clean aluminum (111) surface, ordered monolayer of the thiol C11H22S (R-SH → RS* + ½ H2, R = undec-10-enyl), packing density 4.15 molecules/nm², 2 per supercell; rev-vdW-DF2; no. of gauche bonds in tails: 0 per cell; average number of bonds formed with the substrate: 2 per molecule; mean S_ads–Al_surf bond length: 2.46 Å
bare SnO2(110) in the rutile structure, ordered monolayer of the alcohol C10H5F17O (R-OH → RO* + H*, R = 1H,1H,2H,2H-perfluorodecyl, H* on a surface anion), packing density 2.33 molecules/nm², 1 per supercell; rev-vdW-DF2 (remark: sensitive to the slab's thickness); no. of gauche bonds in tails: 0 per cell; average number of bonds formed with the substrate: 1 per molecule; molecule–substrate bond length d(O–Sn): 2.08 Å
pristine RuO2(110), ordered monolayer of the carboxylic acid C9H18O2 (R-COOH → RCOO* + H*, R = octyl, H* on a surface anion), packing density 5.1 molecules/nm², 2 per supercell; rev-vdW-DF2 (remark: r2SCAN+rVV10's magnetism here may be an artefact; not every molecule is bonded to the surface; protons moved, so the layer isn't quite the equation's product; without spin, though the layer may be magnetic); no. of gauche bonds in tails: 0 per cell; average number of bonds formed with the substrate: 1 per molecule; mean O_ads–Ru_surf bond length: 2.08 Å
pristine (001) facet of monoclinic-phase ZrO2, ordered monolayer of the sulfonic acid C8H18O3S (R-SO3H → RSO3* + H*, R = octyl, H* on a surface anion), packing density 3.73 molecules/nm², 1 per supercell; rev-vdW-DF2; no. of gauche bonds in tails: 0 per cell; average number of bonds formed with the substrate: 3 per molecule; mean O_ads–Zr_surf bond length: 2.39 Å
clean rhodium (111) surface, ordered monolayer of the phosphonic acid C10H6F17O3P (R-PO(OH)2 → RPO3* + H2, R = 1H,1H,2H,2H-perfluorodecyl), packing density 3.22 molecules/nm², 2 per supercell; rev-vdW-DF2; no. of gauche bonds in tails: 0 per cell; average number of bonds formed with the substrate: 3 per molecule; mean O_ads–Rh_surf bond length: 2.05 Å
pristine (001) facet of monoclinic-phase HfO2, ordered monolayer of the phosphonic acid C6H6F9O3P (R-PO(OH)2 → RPO3H* + H*, R = 1H,1H,2H,2H-perfluorohexyl, H* on a surface anion), packing density 1.9 molecules/nm², 1 per supercell; rev-vdW-DF2 (remark: protons moved, so the layer isn't quite the equation's product; includes a rearrangement of the surface); no. of gauche bonds in tails: 0 per cell; average number of bonds formed with the substrate: 5 per molecule; mean O_ads–Hf_surf bond length: 2.27 Å
pristine MgO(100), ordered monolayer of the thiol C18H38S (R-SH → RS* + H*, R = octadecyl, H* on a surface anion), packing density 3.79 molecules/nm², 1 per supercell; rev-vdW-DF2 (remark: protons moved, so the layer isn't quite the equation's product); no. of gauche bonds in tails: 0 per cell; average number of bonds formed with the substrate: 1 per molecule; molecule–substrate bond length d(S–Mg): 2.82 Å
clean silver (111) surface, ordered monolayer of the phosphonic acid C11H25O4P (R-PO(OH)2 → RPO3H* + ½ H2, R = 11-hydroxyundecyl), packing density 3.47 molecules/nm², 1 per supercell; rev-vdW-DF2; no. of gauche bonds in tails: 0 per cell; average number of bonds formed with the substrate: 3 per molecule; mean O_ads–Ag_surf bond length: 2.40 Å
bare anatase TiO2(101), ordered monolayer of the carboxylic acid C12H25NO2 (R-COOH → RCOO* + H*, R = 11-aminoundecyl, H* on a surface anion), 3.45 molecules per nm², 2 per cell; rev-vdW-DF2; no. of gauche bonds in tails: 0 per cell; average number of bonds formed with the substrate: 1.5 per molecule; mean O_ads–Ti_surf bond length: 2.04 Å
clean ruthenium (0001) surface, ordered monolayer of the thiol C18H38S (R-SH → RS* + ½ H2, R = octadecyl), packing density 5.29 molecules/nm², 1 per supercell; rev-vdW-DF2; no. of gauche bonds in tails: 0 per cell; average number of bonds formed with the substrate: 3 per molecule; mean S_ads–Ru_surf bond length: 2.34 Å
bare Au(111), ordered monolayer of the phosphonic acid C11H25O3P (R-PO(OH)2 → RPO3H* + ½ H2, R = undecyl), 4.58 molecules per nm², 1 per cell; rev-vdW-DF2 (remark: without the herringbone reconstruction); no. of gauche bonds in tails: 0 per cell; average number of bonds formed with the substrate: 2 per molecule; mean O_ads–Au_surf bond length: 2.27 Å
bare α-Al2O3(1-102) slab, ordered monolayer of the sulfonic acid C12H26O3S (R-SO3H → RSO3* + H*, R = dodecyl, H* on a surface anion), packing density 2.74 molecules/nm², 2 per supercell; rev-vdW-DF2; no. of gauche bonds in tails: 0 per cell; average number of bonds formed with the substrate: 2 per molecule; mean O_ads–Al_surf bond length: 1.92 Å
pristine GaN(10-10), ordered monolayer of the carboxylic acid C7H5F9O2 (R-COOH → RCOO* + H*, R = 1H,1H,2H,2H-perfluorohexyl, H* on a surface anion), packing density 2.43 molecules/nm², 2 per supercell; rev-vdW-DF2; no. of gauche bonds in tails: 0 per cell; average number of bonds formed with the substrate: 2 per molecule; mean O_ads–Ga_surf bond length: 1.99 Å
clean tungsten (110) surface, ordered monolayer of the phosphonic acid C11H23O3P (R-PO(OH)2 → RPO3H* + ½ H2, R = undec-10-enyl), packing density 4.72 molecules/nm², 1 per supercell; rev-vdW-DF2; no. of gauche bonds in tails: 0 per cell; average number of bonds formed with the substrate: 3 per molecule; mean O_ads–W_surf bond length: 2.27 Å
pristine NiAl(110), ordered monolayer of the sulfonic acid C18H38O3S (R-SO3H → RSO3* + ½ H2, R = octadecyl), packing density 3.46 molecules/nm², 2 per supercell; rev-vdW-DF2; no. of gauche bonds in tails: 0 per cell; average number of bonds formed with the substrate: 2 per molecule; mean O_ads–Al_surf bond length: 1.92 Å
bare GeO2(110) in the rutile structure, ordered monolayer of the amine C10H6F17N (R-NH2 → RNH2*, R = 1H,1H,2H,2H-perfluorodecyl), packing density 2.8 molecules/nm², 1 per supercell; rev-vdW-DF2 (remark: sensitive to the slab's thickness); no. of gauche bonds in tails: 0 per cell; average number of bonds formed with the substrate: 1 per molecule; molecule–substrate bond length d(N–Ge): 2.09 Å
bare hexagonal La2O3(0001), ordered monolayer of the carboxylic acid C11H5F17O2 (R-COOH → RCOO* + H*, R = 1H,1H,2H,2H-perfluorodecyl, H* on a surface anion), packing density 2.49 molecules/nm², 1 per supercell; rev-vdW-DF2 (remark: includes a rearrangement of the surface); no. of gauche bonds in tails: 0 per cell; average number of bonds formed with the substrate: 4 per molecule; mean O_ads–La_surf bond length: 2.77 Å
pristine AlN(10-10), ordered monolayer of the alcohol C10H5F17O (R-OH → RO* + H*, R = 1H,1H,2H,2H-perfluorodecyl, H* on a surface anion), packing density 3.24 molecules/nm², 1 per supercell; rev-vdW-DF2; no. of gauche bonds in tails: 0 per cell; average number of bonds formed with the substrate: 1 per molecule; molecule–substrate bond length d(O–Al): 1.74 Å
clean iridium (111) surface, ordered monolayer of the phosphonic acid C11H23O3P (R-PO(OH)2 → RPO3H* + ½ H2, R = undec-10-enyl), packing density 3.93 molecules/nm², 1 per supercell; rev-vdW-DF2; no. of gauche bonds in tails: 0 per cell; average number of bonds formed with the substrate: 2 per molecule; mean O_ads–Ir_surf bond length: 2.17 Å
pristine TiN(100), ordered monolayer of the alkyne C20H38 (R-C≡CH → RCC* + ½ H2, R = octadecyl), packing density 4.48 molecules/nm², 2 per supercell; rev-vdW-DF2; no. of gauche bonds in tails: 0 per cell; average number of bonds formed with the substrate: 1 per molecule; mean C_ads–Ti_surf bond length: 2.07 Å
clean titanium (0001) surface, ordered monolayer of the carboxylic acid C5H10O2 (R-COOH → RCOO* + ½ H2, R = butyl), packing density 3.85 molecules/nm², 2 per supercell; rev-vdW-DF2 (remark: r2SCAN+rVV10's magnetism here may be an artefact; a carboxylate has bent over, and binds through its carbon too; without spin, though the layer may be magnetic); no. of gauche bonds in tails: 0 per cell; average number of bonds formed with the substrate: 9 per molecule; mean O_ads–Ti_surf bond length: 2.11 Å; mean C_ads–Ti_surf bond length: 2.39 Å
bare β-Mo2N(001), ordered monolayer of the amine C8H19N (R-NH2 → RNH2*, R = octyl), 3.69 molecules per nm², 2 per cell; rev-vdW-DF2 (remark: r2SCAN+rVV10's magnetism here may be an artefact); no. of gauche bonds in tails: 0 per cell; average number of bonds formed with the substrate: 1 per molecule; mean N_ads–Mo_surf bond length: 2.29 Å
clean palladium (111) surface, ordered monolayer of the amine C12H27N (R-NH2 → RNH2*, R = dodecyl), packing density 5.09 molecules/nm², 1 per supercell; rev-vdW-DF2 (remark: r2SCAN+rVV10's magnetism here may be an artefact); no. of gauche bonds in tails: 0 per cell; average number of bonds formed with the substrate: 1 per molecule; molecule–substrate bond length d(N–Pd): 2.20 Å
clean tantalum (110) surface, ordered monolayer of the phosphonic acid C4H11O3P (R-PO(OH)2 → RPO3* + H2, R = butyl), packing density 5.21 molecules/nm², 2 per supercell; rev-vdW-DF2; no. of gauche bonds in tails: 0 per cell; average number of bonds formed with the substrate: 5 per molecule; mean O_ads–Ta_surf bond length: 2.26 Å